the intermediate in the aqueous cleavage of the Si-N bond of Si(OH)3-NHSiH3 (a cluster model of silicon nitride) by H2F3⁻, 3 further explicit waters, etchant at 1 mol/L, associative path; at this point: adduct by ωB97M-V/SMD//B3LYP-D4 -> Si-N Wiberg bond order (bond to the leaving group) 0.41, intrinsic atomic orbital partial charge on the central silicon atom 1.89 e, IAO charge on the leaving N -0.95 e, Wiberg bond index of the newly formed Si–F bond 0.51
second transition state in the aqueous cleavage of the Si-N bond of SiF3-NHSiH3 (a cluster model of silicon nitride) by HF2⁻ with NH4⁺, 3 further explicit waters, etchant at 1 mol/L, its parts already together, associative path; at this point: 2 H transfers by ωB97M-V/SMD//B3LYP-D4 -> Si-N Wiberg bond order (bond to the leaving group) 0.64, intrinsic atomic orbital partial charge on the central silicon atom 2.03 e, IAO charge on the leaving N -1.08 e
the third transition state in the aqueous cleavage of the Si-N bond of Si(NHSiH3)(NH2)2-NHSiH3 (a cluster model of silicon nitride) by HF2⁻, 3 further explicit waters, etchant at 1 mol/L, associative path; at this point: H transfer by ωB97M-V/SMD//B3LYP-D4 -> Si-N Wiberg bond order (bond to the leaving group) 0.75, intrinsic atomic orbital partial charge on the central silicon atom 1.76 e, IAO charge on the leaving N -1.18 e
third transition state for Si–N bond cleavage by aqueous H$_2$SO$_4$ in the silicon nitride cluster model Si(NHSiH$_3$)$_3$-NH$_2$, 3 further explicit waters, etchant at 1 mol/L, its parts already together, associative path; at this point: Si-N breaks by ωB97M-V/SMD//B3LYP-D4 -> Si-N Wiberg bond order (bond to the leaving group) 0.05, intrinsic atomic orbital partial charge on the central silicon atom 1.78 e, IAO charge on the leaving N -0.87 e
fifth intermediate in the aqueous cleavage of the Si-N bond of Si(NH2)3-NH2 (a cluster model of silicon nitride) by HF with H3O⁺, 3 further explicit waters, etchant at 1 mol/L, its parts already together, associative path; at this point: adduct by ωB97M-V/SMD//B3LYP-D4 -> Si-N Wiberg bond order (bond to the leaving group) 0.67, intrinsic atomic orbital partial charge on the central silicon atom 1.79 e, IAO charge on the leaving N -1.00 e
INT2 structure on the aqueous-phase pathway for Si–N scission of Si(NH$_2$)$_3$-NHSi(CH$_3$)$_3$ (a molecular model of SiCN) by the OH⁻ anion, 3 further explicit waters, etchant at 1 mol/L, associative path; at this point: adduct by ωB97M-V/SMD//B3LYP-D4 -> Si-N Wiberg bond order (bond to the leaving group) 0.34, intrinsic atomic orbital partial charge on the central silicon atom 1.71 e, IAO charge on the leaving N -0.95 e, Wiberg bond index of the newly formed Si–O bond 0.58
intermediate in the aqueous cleavage of the Si-N bond of Si(NH2)-NH at a corner of the cage Si4(NH)6, whose other corners bear H (a cluster model of silicon nitride) by OH⁻, 3 further explicit waters, etchant at 1 mol/L, associative path; at this point: adduct by ωB97M-V/SMD//B3LYP-D4 -> Si-N Wiberg bond order (bond to the leaving group) 0.68, intrinsic atomic orbital partial charge on the central silicon atom 1.67 e, IAO charge on the leaving N -1.18 e, Wiberg bond index of the newly formed Si–O bond 0.50
the third intermediate in the aqueous cleavage of the Si-N bond of Si(NH2)3-NHSiF3 (a cluster model of silicon nitride) by acid hydrolysis with H3O⁺, 3 further explicit waters, etchant at 1 mol/L, associative path; at this point: adduct by ωB97M-V/SMD//B3LYP-D4 -> Si-N Wiberg bond order (bond to the leaving group) 0.62, intrinsic atomic orbital partial charge on the central silicon atom 1.73 e, IAO charge on the leaving N -1.21 e
fourth intermediate in the aqueous cleavage of the Si-N bond of Si(NH2)F2-NH2 (a cluster model of silicon nitride) by HF, 3 further explicit waters, etchant at 1 mol/L, associative path; at this point: adduct by ωB97M-V/SMD//B3LYP-D4 -> Si-N Wiberg bond order (bond to the leaving group) 0.45, intrinsic atomic orbital partial charge on the central silicon atom 1.93 e, IAO charge on the leaving N -0.76 e, Wiberg bond index of the newly formed Si–O bond 0.57
second transition state in the aqueous cleavage of the Si-N bond of Si(OH)2-NH in the ring Si(OH)2NH(SiH2NH) (a cluster model of silicon nitride) by water, 3 further explicit waters, in pure water, associative path; at this point: Si-N breaks and 3 H transfers by ωB97M-V/SMD//B3LYP-D4 -> Si-N Wiberg bond order (bond to the leaving group) 0.22, intrinsic atomic orbital partial charge on the central silicon atom 1.80 e, IAO charge on the leaving N -0.99 e
first intermediate in the aqueous cleavage of the Si-N bond of Si(OH)3-NHSi(CH3)3 (a cluster model of SiCN) by F⁻, 3 further explicit waters, etchant at 1 mol/L, associative path; at this point: adduct by ωB97M-V/SMD//B3LYP-D4 -> Si-N Wiberg bond order (bond to the leaving group) 0.71, intrinsic atomic orbital partial charge on the central silicon atom 1.86 e, IAO charge on the leaving N -1.16 e, Wiberg bond index of the newly formed Si–F bond 0.45
third transition state in the aqueous cleavage of the Si-N bond of SiH(NH2)2-NHSiH3 (a cluster model of hydrogen-rich nitride or polysilazane) by HF, 3 further explicit waters, etchant at 1 mol/L, associative path; at this point: Si-O forms and H transfer by ωB97M-V/SMD//B3LYP-D4 -> Si-N Wiberg bond order (bond to the leaving group) 0.76, intrinsic atomic orbital partial charge on the central silicon atom 1.57 e, IAO charge on the leaving N -1.20 e, Si-O Wiberg bond order (forming bond) 0.07
seventh intermediate in the aqueous cleavage of the Si-N bond of Si(NH2)2F-NHSiH3 (a cluster model of silicon nitride) by H2O2 (keeping its O-O bond), 3 further explicit waters, etchant at 1 mol/L, associative path; at this point: adduct by ωB97M-V/SMD//B3LYP-D4 -> Si-N Wiberg bond order (bond to the leaving group) 0.42, intrinsic atomic orbital partial charge on the central silicon atom 1.78 e, IAO charge on the leaving N -0.92 e
the third intermediate in the aqueous cleavage of the Si-N bond of Si(NH2)2(OH)-NHSiH3 (a cluster model of silicon nitride) by H2SO4, 3 further explicit waters, etchant at 1 mol/L, its parts already together, associative path; at this point: adduct by ωB97M-V/SMD//B3LYP-D4 -> Si-N Wiberg bond order (bond to the leaving group) 0.79, intrinsic atomic orbital partial charge on the central silicon atom 1.79 e, IAO charge on the leaving N -1.18 e
the fourth intermediate in the aqueous cleavage of the Si-N bond of SiF3-NHSiH3 (a cluster model of silicon nitride) by water (helped by F⁻), 3 further explicit waters, etchant at 1 mol/L, associative path; at this point: adduct by ωB97M-V/SMD//B3LYP-D4 -> Si-N Wiberg bond order (bond to the leaving group) 0.45, intrinsic atomic orbital partial charge on the central silicon atom 1.99 e, IAO charge on the leaving N -0.96 e, Wiberg bond index of the newly formed Si–O bond 0.80
first intermediate of Si-N bond cleavage by H$_2$SO$_4$ in the silicon nitride cluster model Si(NH$_2$)$_3$-NHSiH$_3$ in water, 3 further explicit waters, etchant at 1 mol/L, its parts already together, associative path; at this point: adduct by ωB97M-V/SMD//B3LYP-D4 -> Si-N Wiberg bond order (bond to the leaving group) 0.80, intrinsic atomic orbital partial charge on the central silicon atom 1.74 e, IAO charge on the leaving N -1.20 e, Wiberg bond index of the newly formed Si–O bond 0.40
third transition state in the aqueous cleavage of the Si-N bond of Si(NH2)3-N(CH3)SiH3 (a cluster model of SiCN) by water (helped by H3PO4), 3 further explicit waters, etchant at 1 mol/L, associative path; at this point: 2 H transfers by ωB97M-V/SMD//B3LYP-D4 -> Si-N Wiberg bond order (bond to the leaving group) 0.77, intrinsic atomic orbital partial charge on the central silicon atom 1.75 e, IAO charge on the leaving N -1.02 e
third intermediate in the aqueous cleavage of the Si-N bond of Si(NH2)3-NHSiH3 (a cluster model of silicon nitride) by acetic acid, 3 further explicit waters, etchant at 1 mol/L, associative path; at this point: adduct by ωB97M-V/SMD//B3LYP-D4 -> Si-N Wiberg bond order (bond to the leaving group) 0.61, intrinsic atomic orbital partial charge on the central silicon atom 1.70 e, IAO charge on the leaving N -1.16 e
intermediate in the aqueous cleavage of the Si-N bond of SiF-NH at a corner of the cage Si4(NH)6, whose other corners bear H (a cluster model of silicon nitride) by HF with H3O⁺, 3 further explicit waters, etchant at 1 mol/L, its parts already together, associative path; at this point: adduct by ωB97M-V/SMD//B3LYP-D4 -> Si-N Wiberg bond order (bond to the leaving group) 0.32, intrinsic atomic orbital partial charge on the central silicon atom 1.89 e, IAO charge on the leaving N -0.96 e
seventh intermediate in the aqueous cleavage of the Si-N bond of SiH(NH2)2-NHSiH3 (a cluster model of hydrogen-rich nitride or polysilazane) by water (helped by H3PO4), 3 further explicit waters, etchant at 1 mol/L, associative path; at this point: adduct by ωB97M-V/SMD//B3LYP-D4 -> Si-N Wiberg bond order (bond to the leaving group) 0.43, intrinsic atomic orbital partial charge on the central silicon atom 1.52 e, IAO charge on the leaving N -0.95 e, Wiberg bond index of the newly formed Si–O bond 0.75
Si(NH$_2$)$_3$-NHBH$_2$(aq), prior to attack on the bond marked by the dash by ωB97M-V/SMD//B3LYP-D4 -> Si-N Wiberg bond order (bond to the leaving group) 0.67, intrinsic atomic orbital partial charge on the central silicon atom 1.75 e, IAO charge on the leaving N -0.95 e, E$_{HOMO}$ -9.312 eV, LUMO energy level (E$_{LUMO}$, potentially a diffuse state) 0.822 eV
first intermediate of Si-N bond cleavage by OH⁻ in the silicon nitride cluster model Si(NH$_2$)$_3$-NH$_2$ in aqueous solution, 3 further explicit waters, etchant at 1 mol/L, associative path; at this point: adduct by ωB97M-V/SMD//B3LYP-D4 -> Si-N Wiberg bond order (bond to the leaving group) 0.68, intrinsic atomic orbital partial charge on the central silicon atom 1.70 e, IAO charge on the leaving N -1.00 e, Wiberg bond index of the newly formed Si–O bond 0.51
TS1 of Si(NHSiH$_3$)$_2$(OH)-NHSiH$_3$ + H2O (silicon nitride cluster model, Si–N cleavage, H$_3$PO$_4$-assisted, aq.), 3 further explicit waters, etchant at 1 mol/L, associative path; at this point: Si-O forms by ωB97M-V/SMD//B3LYP-D4 -> Si-N Wiberg bond order (bond to the leaving group) 0.54, intrinsic atomic orbital partial charge on the central silicon atom 1.76 e, IAO charge on the leaving N -0.95 e, Si-O Wiberg bond order (forming bond) 0.24
first TS on the Si-N cleavage pathway for HF$_2$⁻ attack on the silicon nitride model cluster Si(NH$_2$)F$_2$-NHSiH$_3$ (solvent: water), 3 further explicit waters, etchant at 1 mol/L, associative path; at this point: Si-F forms and H transfer by ωB97M-V/SMD//B3LYP-D4 -> Si-N Wiberg bond order (bond to the leaving group) 0.81, intrinsic atomic orbital partial charge on the central silicon atom 1.94 e, IAO charge on the leaving N -1.20 e, Si-F Wiberg bond order (forming bond) 0.14
first intermediate in the aqueous cleavage of the Si-N bond of Si(NH2)3-NHBH2 (a cluster model of SiBN) by acid hydrolysis with H3O⁺, 3 further explicit waters, etchant at 1 mol/L, associative path; at this point: adduct by ωB97M-V/SMD//B3LYP-D4 -> Si-N Wiberg bond order (bond to the leaving group) 0.66, intrinsic atomic orbital partial charge on the central silicon atom 1.73 e, IAO charge on the leaving N -0.94 e, Wiberg bond index of the newly formed Si–O bond 0.41
second intermediate in the aqueous cleavage of the Si-N bond of Si(NH2)2F-NHSiH3 (a cluster model of silicon nitride) by acid hydrolysis with H3O⁺, 3 further explicit waters, etchant at 1 mol/L, associative path; at this point: adduct by ωB97M-V/SMD//B3LYP-D4 -> Si-N Wiberg bond order (bond to the leaving group) 0.77, intrinsic atomic orbital partial charge on the central silicon atom 1.82 e, IAO charge on the leaving N -1.19 e, Wiberg bond index of the newly formed Si–O bond 0.67
first intermediate in the aqueous cleavage of the Si-N bond of Si(NH2)2-NH in the ring Si(NH2)2NH(SiH2NH)2 (a cluster model of silicon nitride) by OH⁻, 3 further explicit waters, etchant at 1 mol/L, associative path; at this point: adduct by ωB97M-V/SMD//B3LYP-D4 -> Si-N Wiberg bond order (bond to the leaving group) 0.56, intrinsic atomic orbital partial charge on the central silicon atom 1.68 e, IAO charge on the leaving N -1.19 e, Wiberg bond index of the newly formed Si–O bond 0.49
second intermediate in the aqueous cleavage of the Si-N bond of Si(NHSiH3)(OH)2-NHSiH3 (a cluster model of silicon nitride) by HF with H3O⁺, 3 further explicit waters, etchant at 1 mol/L, its parts already together, associative path; at this point: adduct by ωB97M-V/SMD//B3LYP-D4 -> Si-N Wiberg bond order (bond to the leaving group) 0.45, intrinsic atomic orbital partial charge on the central silicon atom 1.88 e, IAO charge on the leaving N -0.93 e, Wiberg bond index of the newly formed Si–F bond 0.58
first Si-N hydrolysis intermediate (silicon nitride cluster model Si(OH)$_3$-NH$_2$, H$_3$PO$_4$-assisted, aqueous), 3 further explicit waters, etchant at 1 mol/L, associative path; at this point: adduct by ωB97M-V/SMD//B3LYP-D4 -> Si-N Wiberg bond order (bond to the leaving group) 0.46, intrinsic atomic orbital partial charge on the central silicon atom 1.87 e, IAO charge on the leaving N -0.76 e
first TS on the Si-N cleavage pathway for OH⁻ attack on the silicon nitride model cluster Si(OH)$_2$F-NHSiH$_3$ (solvent: water), 3 further explicit waters, etchant at 1 mol/L, associative path; at this point: Si-O forms and 2 H transfers by ωB97M-V/SMD//B3LYP-D4 -> Si-N Wiberg bond order (bond to the leaving group) 0.75, intrinsic atomic orbital partial charge on the central silicon atom 1.89 e, IAO charge on the leaving N -1.20 e, Si-O Wiberg bond order (forming bond) 0.24
third transition state in the aqueous cleavage of the Si-N bond of SiH(NH2)2-NHSiH3 (a cluster model of hydrogen-rich nitride or polysilazane) by water, 3 further explicit waters, in pure water, associative path; at this point: H transfer by ωB97M-V/SMD//B3LYP-D4 -> Si-N Wiberg bond order (bond to the leaving group) 0.39, intrinsic atomic orbital partial charge on the central silicon atom 1.51 e, IAO charge on the leaving N -0.95 e
first TS on the Si-N cleavage pathway for H$_2$PO$_4$⁻ attack on the silicon nitride model cluster Si(OH)$_3$-NHSiH$_3$ (solvent: water), 3 further explicit waters, etchant at 1 mol/L, associative path; at this point: Si-O forms and H transfer by ωB97M-V/SMD//B3LYP-D4 -> Si-N Wiberg bond order (bond to the leaving group) 0.48, intrinsic atomic orbital partial charge on the central silicon atom 1.82 e, IAO charge on the leaving N -0.95 e, Si-O Wiberg bond order (forming bond) 0.23